crystal; symmetry; system; functional; result; measured
MoNb; Cmmm, No. 65; -; PBE; "density 9.341 g/cm³; mean distance to the nearest neighbour 2.779 Å; lattice constant a 3.228 Å; lattice constant b 4.596 Å; lattice constant c 4.525 Å; mean distance from the Nb site to its 8 nearest neighbours 2.794 Å"; -
indium metal; I4/mmm, No. 139; at 3 GPa; PBE; "density 7.431 g/cm³; mean distance to the nearest neighbour 3.282 Å; change in volume -6.748 %"; In (distorted ccp, I4/mmm) at ambient pressure: density 7.31 g/cm³
Co3PtSi8; Cmmm; -; PBEsol; "density 6.233 g/cm³; mean distance to the nearest neighbour 2.304 Å; lattice constant a 7.623 Å; lattice constant b 10.98 Å; lattice constant c 3.796 Å; mean distance from the Pt site to its 8 nearest neighbours 2.459 Å"; -
Ag5In3O4; Pm, No. 6; -; PBE; "density 7.040 g/cm³; mean distance to the nearest neighbour 2.144 Å; lattice constant a 4.019 Å; lattice constant b 6.634 Å; lattice constant c 8.385 Å; β of the conventional cell 90.18 °"; -
VMoTe4; P-6m2, No. 187; -; rev-vdW-DF2; "density 7.222 g/cm³; mean distance to the nearest neighbour 2.717 Å; lattice constant a 3.559 Å; lattice constant c 13.78 Å; mean distance from the Te site to its 3 nearest neighbours 2.717 Å"; -
AlSc2YN4; R3m, No. 160; -; PBE; "density 4.711 g/cm³; mean distance to the nearest neighbour 2.235 Å; lattice constant a 3.204 Å; lattice constant c 31.13 Å; mean distance from the Al site to its 6 nearest neighbours 2.166 Å"; -
L12 Cu3Pd; Pm-3m, No. 221; -; PBEsol; "density 10.08 g/cm³; mean distance to the nearest neighbour 2.586 Å; lattice constant a 3.657 Å; mean distance from the Pd site to its 12 nearest neighbours 2.586 Å"; a = 3.7 Å (L1_2 (AuCu3 type), composition approximate)
TaAlC2; P63mc, No. 186; -; PBEsol; "density 7.465 g/cm³; mean distance to the nearest neighbour 2.023 Å; lattice constant a 3.442 Å; lattice constant c 10.06 Å; mean distance from the Ta site to its 4 nearest neighbours 2.041 Å"; -
LN; P4mm, No. 99; -; PBE; "density 3.817 g/cm³; mean distance to the nearest neighbour 1.929 Å; lattice constant a 3.921 Å; lattice constant c 4.184 Å; mean distance from the Li site to its 12 nearest neighbours 2.710 Å"; LiNbO3 (R3c): density 4.64 g/cm³ (298 K)
LiPd2Mn; Fm-3m, No. 225; -; PBEsol; "density 8.386 g/cm³; mean distance to the nearest neighbour 2.604 Å; lattice constant a 6.015 Å; mean distance from the Li site to its 8 nearest neighbours 2.604 Å"; -
Cs2LiSbI6; Fm-3m; -1.5% biaxial strain in the (001) plane; PBEsol; "density 4.782 g/cm³; mean distance to the nearest neighbour 3.132 Å; shortest distance from Li to its first shell of neighbours 2.842 Å; longest distance from Li to its first shell of neighbours 2.968 Å; strain normal to the (001) plane 1.046 %"; -
ordered In0.5Al0.5N; P3m1, No. 156; -; PBE; "density 5.326 g/cm³; mean distance to the nearest neighbour 1.992 Å; lattice constant a 3.345 Å; lattice constant c 16.40 Å; shortest distance from In to another atom 2.107 Å"; -